According to DFT-r2SCAN, MgY2Zn2Cd2 (space group C2/m, #12) has a crystallographic density Dx of 6.001 g cm⁻³, an average nearest-neighbour interatomic distance of 2.753 Å, an a-axis lattice constant of 10.62 Å, a unit cell dimension b of 4.641 Å, a c-axis length of 6.605 Å and an angle between the a and c axes of the conventional cell of 108.5 °.
According to DFT-HSE06, the (0001) surface of Mg3YCu3 (space group P63/m) (6.5 Å film) (remark: doubtful: it includes the strain energy of another functional's geometry) has a surface energy of 1.0 J m⁻².
At the r²SCAN+rVV10 level, a neutral rhodium-on-zinc antisite in RhZn2Ga (space group P4/mmm, #123) (supercell size: 32 atoms, reference: pure elements) shows a ΔEf of -1.2 eV.
According to HISS, the (1 0 0) surface plane of Au2SnBi (space group Pmmn, #59) (8.8 Å thin film) (remark: doubtful: it includes the strain energy of another functional's geometry) has a surface energy of 0.6 J m⁻².
According to DFT-PBEsol, the (1 0 0) surface plane of CsGaP (space group Immm, #71) (7.7 Å thin film) has a calculated Eg of 0.6 eV.
According to SevenNet-0 (machine-learned potential), Zr2TiGa2 (space group P4/mbm, #127) has a ΔHf of -0.5 eV atom⁻¹.
At the r²SCAN+rVV10 level, zinc-site aluminum in MgSc2Zn (space group P4mm, #99) (on 1 of 8 sublattice sites) shows an average DOS within approximately ±0.4 eV of the Fermi level of 0.857 states/eV per atom.
According to DFT-PBEsol, the (001) surface of PtPS (space group P213) (8.7 Å film) has a work function Φ of 5.3 eV.
At the DFT-r2SCAN level, sulfur-site selenium in La2BiS (space group R-3m, #166) (doped with 25% selenium) shows an a-axis lattice constant of 4.464 Å, a c-axis length of 21.81 Å, an average of the 6 shortest interatomic distances from the doping site of 3.092 Å and a lattice volume change on a per-atom basis of 1.357 %.
At the DFT-r2SCAN level, a neutral cadmium-on-antimony antisite in NaCdSb (space group P4/nmm, #129) (supercell size: 24 atoms, reference: pure elements) (remark: doubtful) shows a ΔEf of 1.6 eV.
According to vdW-DF3-opt2, a neutral hafnium-on-indium antisite in Hf2Zn3In (space group Fmmm, #69) (simulation box of 36 atoms) has an average DOS within approximately ±0.4 eV of the Fermi level of 0.544 states/eV per atom.
According to SevenNet-l3i5+D3(BJ) (machine-learned potential), IrSF (space group P3m1, #156) has a lowest zone-center optical phonon frequency (negative if imaginary) of 184.0 cm^-1.
According to DFT-PBEsol, the (11-20) surface of CoPdNi2 (space group P-6m2) (3.8 Å film) has a surface energy of 2.4 J m⁻².
At the MACE-MPA-0 (machine-learned potential) level, FePd4 (space group I4/m, #87) shows a Hill-averaged shear modulus GH of 58.43 GPa, a modulus of elasticity (Hill average) of 156.9 GPa, a second-order elastic constant C11 of 226.3 GPa, a second-order elastic constant C12 of 119.7 GPa, a second-order elastic constant C13 of 151.0 GPa and a second-order elastic constant C33 of 203.0 GPa.
According to HSE12s, Hf2VC3 (space group I4/mmm, #139) has an average DOS within approximately ±0.2 eV of the Fermi level of 0.271 states/eV per atom.
At the r²SCAN-L level, a neutral titanium-on-gold antisite in Ti4AuAg (space group P4/mmm, #123) (supercell size: 24 atoms, reference: pure elements) (remark: doubtful: it includes the strain energy of another functional's geometry) shows a ΔEf of 1.3 eV.
At the DFT-r2SCAN level, nitrogen-site chlorine (next to 2 Hf, 2 Ta and 2 Zr) in HfZr3Ta2N6 (space group Cm, #8) (on 1 of 18 sublattice sites) shows an average DOS within approximately ±0.4 eV of the Fermi level of 0.340 states/eV per atom.
According to PET-MAD-S 1.6 (machine-learned potential), BaSrPbF6 (space group Imm2, #44) has a Hill-averaged shear modulus GH of 27.09 GPa, a modulus of elasticity (Hill average) of 71.90 GPa, a highest phonon frequency at q = 0 for the cell used in the calculation of 320.0 cm^-1, a mixing enthalpy with respect to Immm Ba2PbF6 and Immm Sr2PbF6 of 6.258 meV atom⁻¹, a polycrystalline Poisson's ratio ν (Hill average) of 0.327 and a speed of sound (longitudinal, polycrystalline) of 4.313 km/s.
According to PBEsol+D3(BJ), Rb2GeClBr3 (space group Immm, #71) has a calculated smallest direct gap of 1.230 eV.
According to DFT-HSE06, K2SrPbGe2O7 (space group P3, #143) (remark: doubtful: the cell and its end members may not have kept one structure) has a mixing enthalpy with respect to P-3 K2Pb2Ge2O7 and P-3 K2Sr2Ge2O7 of 2.910 meV atom⁻¹.
At the WC level, oxygen-site sulfur (4-fold site) in Mg2BiPO6 (space group Cmcm, #63) (on 1 of 24 sublattice sites) (remark: doubtful: it includes the strain energy of another functional's geometry) shows a substitution energy of 3.6 eV.
According to DFT-PBEsol, ZnCd3As4O14 (space group P1, #1) has a calculated Eg of 1.7 eV.
At the DFT-r2SCAN level, the neutral zirconium vacancy in ZrAg2In (space group Fm-3m, #225) (supercell size: 32 atoms, reference: pure elements) (remark: doubtful) shows a ΔEf of 0.4 eV.
According to PBEsol+SOC, nickel-site iridium in 2H-BaNiO3 (on 1 of 6 sublattice sites) (remark: doubtful) has a total magnetic moment per cell of 0.255 μB, a largest local magnetic moment (spin contribution) of 0.249 μB and a maximum absolute m_orb over all atomic sites of 0.168 μB.
At the r²SCAN+rVV10 level, silicon-site arsenic in Mn3Si (space group Fm-3m, #225) (on 1 of 8 sublattice sites) (remark: doubtful: the cells may be in different spin or electronic states, so their differences needn't come from the stated change) shows an average DOS within approximately ±0.4 eV of the Fermi level of 0.676 states/eV per atom, a DOS spin polarization near EF of 26.67 %, a total magnetic moment per cell of 57.3 μB and a largest local magnetic moment (spin contribution) of 3.127 μB.
According to DD-r²SCANH, a neutral He interstitial in TlAu3O6 (space group C2/m) (30-atom cell) has a calculated largest gap near EF of 2.494 eV and a calculated E_gap (HOMO-LUMO) of 2.494 eV.
According to MGGAC, sodium-site lead in NaLiS (space group P4/nmm, #129) (doped with 6.25% lead) has a total magnetic moment per cell of 0.988 μB and a largest local magnetic moment (spin contribution) of 0.316 μB.
At the DFT-HSE06 level, Ca2YCu4Ge4 (space group C2/m, #12) shows an average DOS within approximately ±0.4 eV of the Fermi level of 0.332 states/eV per atom.
According to HSEsol, the neutral aluminum vacancy (site 3 of 4) in Ti2NbAl9 (space group Immm, #71) (simulation box of 36 atoms) has an average DOS within approximately ±0.4 eV of the Fermi level of 0.332 states/eV per atom.
At the r²SCAN+D3(BJ)-ATM level, the neutral oxygen vacancy (next to 3 Ca and 3 V) in Ca2VO3 (space group C2/m, #12) (supercell size: 48 atoms, reference: pure elements) shows a ΔEf of 6.5 eV.
According to r²SCAN+D3(BJ), TiTe (space group P4/nmm, #129) has an average DOS within approximately ±0.2 eV of the Fermi level of 0.637 states/eV per atom and a mean magnitude of the group velocity on the Fermi surface of 2.363 10⁵ m/s.
According to DFT-PBEsol, Ga substituting for Mn in MnCo2Ge (space group Fm-3m) (1 in 8) has a substitution energy of 0.1 eV.